First-principles data

Compound, Method, Breaking Al-F bond distance at the TS [Å], Magnitude of the imaginary frequency at the transition state in the rigid-slab approximation [1/cm], q_Bader(ads) at the TS [e], Zero-point energy correction to the forward activation energy [eV]
"cleavage of fluorine from surface-bound AlF₃, with AlF₂ and F both staying adsorbed, on Ni₂Al₃(101̄1) terminated by aluminum", rev-vdW-DF2, 3.37, 26, -1.70, -0.02